Computed values

Formula & Case & Theory & Remark & Quadrupole coupling C_Q of ¹⁷O [MHz] & Field-gradient asymmetry η \\
\hline
amorphous In-Ga-Zn oxide (In:Ga:Zn = 3:1:1) & O atom (bonded to 4 In at 2.12 to 2.41 Å), defect-free, quenched sample 2 & r²SCAN & such values missed their lab check; a learned potential made the glass & 3.24 & 0.36 \\